r2SCAN run on amorphous In-Ga-Zn-O (In:Ga:Zn = 2:2:1), O atom (bonded to 1 In and 2 Ga; 1.69 Å from the defect) at interstitial H (charge +1; as a hydroxyl; nearest metals Ga at 2.3 Å, Ga at 2.5 Å, Ga at 2.5 Å, In at 2.6 Å and Zn at 3.0 Å) (remark: not checked against measurements; a learned potential made the glass; without the cell's charged background, about 0.2 eV higher per unit of positive charge; with the core hole its sign may differ) finished: O 1s binding energy shift in the initial-state approximation, relative to the O mean in the pristine film = 0.45 eV, change in the atom's initial-state O 1s binding energy on introducing the defect = 0.47 eV
a collision-limit estimate on CCSD(T)//PBE0-D3(BJ) with Lindemann falloff run on gas-phase reaction Al(Me-amd)(C2H5)2 → Al(Me-amd)(C2H5)(CH2) + CH3, Me-amd: N,N'-dimethylacetamidinate (remark: not checked against measurements) finished: lg(k_upper / s⁻¹) at 300 °C, 100 Pa of N2 = -11.8